Computed values

Crystal	Theory	Remark	Result
Pt3Sn(111) on C(001) (diamond structure)	r²SCAN+rVV10 with HSE06 band edges	-	electron Schottky barrier 4.53 eV
PdSi on InGaP2(110)	r²SCAN with HSE06 band edges	this method failed a lab check: a barrier's change between two contacts on one III–V crystal; this method failed a lab check: a barrier's change between two nitrides or other such compounds on Si or Ge	electron Schottky barrier 0.93 eV; hole Schottky barrier 0.80 eV